Computed values

With BLYP, we obtain for rhombohedral Nb2W2Mo3 [R3m] a density of states within about 0.2 eV of the Fermi level of 0.820 states/eV per atom.

Calculations on cubic Mn9Zn7Sb8 [Fm-3m] with GGA-PBE yield a volume of 17.8 Å³ per atom.

Calculations on rhombohedral Fe2O3 [R-3c] (+1.5% biaxial strain in the (10-10) plane) with GGA-PBE yield a magnetic moment of 0.40 μB per atom. Measurements on unstrained Fe2O3 (γ, spinel with vacant octahedral sites, Fd-3m) find a saturation moment per atom of 0.495 μB (per Fe8/3O4 formula unit).

With GGA-PBEsol, we obtain for orthorhombic YNbO4 [Cmmm] (at 3 GPa) (remark: without LO-TO splitting) a highest zone-center phonon of 801 cm⁻¹. As measured, YNbO4 (M fergusonite (monoclinic), C2/c) at ambient pressure has a highest zone-centre phonon of 815 cm⁻¹ (powder, Raman-active modes only, Raman spectroscopy).

Calculations on orthorhombic ordered W0.75Mo0.25O3 [Pmm2] (-1.6% biaxial strain in the (001) plane) with HSE yield a calculated band gap of 1.49 eV.

With GGA-PBEsol, we obtain for rhombohedral ordered CdS0.2Se0.8 [R3m] a formation energy of -0.57 eV per atom.

With rev-vdW-DF2, we obtain for trigonal Ge2SbAlTe5 [P3m1] (+2% biaxial strain in the (0001) plane) a volume of 28.9 Å³ per atom.

With PET-OMat-S (machine-learned potential), we obtain for Li3CaMnAs3 [R-3] a formation energy of -0.57 eV per atom.

With GGA-PBEsol, we obtain for trigonal Na2MnN2 [P-3m1] (remark: without LO-TO splitting) a highest zone-center phonon of 581 cm⁻¹.

Calculations on rhombohedral ordered Mg0.5Zn0.5O [R3m] (-1.5% biaxial strain in the (0001) plane) with GGA-PBE yield a strain normal to the (0001) plane of 1.033 %.

Calculations on C54 TiSi2 [Fddd] (at 3 GPa) with WC yield a density of states within about 0.2 eV of the Fermi level of 0.358 states/eV per atom.

Calculations on tetragonal PbCaCd2O4 [P4/mmm] with MACE-MPA-0 (machine-learned potential) yield a volume of 15.6 Å³ per atom.

Calculations on hexagonal close-packed Re with r²SCAN yield a density of states within about 0.2 eV of the Fermi level of 0.802 states/eV per atom, a mean Fermi velocity of 5.713 10⁵ m/s and a melting point of 2685 K. When it is measured, the melting point is 3453 K (ε).

Calculations on cubic TiH2 [Fm-3m] (on the lattice of ZrH2) with GGA-PBE yield a density of states within about 0.2 eV of the Fermi level of 0.761 states/eV per atom, a mean Fermi velocity of 1.601 10⁵ m/s, an elastic constant C11 of 51.22 GPa, an elastic constant C12 of 38.84 GPa, an elastic constant C44 of -12.78 GPa and a shear modulus (Hill average) of 4.08 GPa.

Calculations on Pb2TiZrO6 [Amm2] with GGA-PBEsol yield a formation energy of -2.48 eV per atom.

With Stillinger-Weber (force field), we obtain for trigonal ordered CdS0.25Se0.5Te0.25 [P3m1] (-0.5% biaxial strain in the (0001) plane) an energy relative to the unstrained cell of 0.459 meV/atom and a mean in-plane stress, positive in tension of -0.518 GPa.